Computed values

| Crystal | Symmetry | Case | Method | Remark | Result |
|---|---|---|---|---|---|
| TcSc | Pmma | - | DFT-r2SCAN | - | ΔEf -0.03 eV atom⁻¹ |
| V2BaOF6 | Cc | - | DFT-r2SCAN | - | ΔEf -3.47 eV atom⁻¹ |
| RhCuLa2O6 | R-3 | double counting: following, kelvin: 600 | PBEsol+DMFT at 600 K, paramagnetic | - | Eg (DMFT, paramagnetic) 0.0 eV; largest PM-state long-lived site magnetic moment along one axis calculated with DMFT 0.8 Bohr magnetons; highest DMFT-calculated instantaneous local moment along the quantization axis 1.43 Bohr magnetons |
| NiKCs2F6 | Fm-3m | - | DFT-r2SCAN | the magnetic order is undecided | magnetization M 0.10 μB/atom |